First-principles data

formula; symmetry; system; theory; volume [Å³/atom]
InGaAl4P6; C222; +0.75% uniaxial strain along [010]; SevenNet-l3i5 (machine-learned potential); 21.7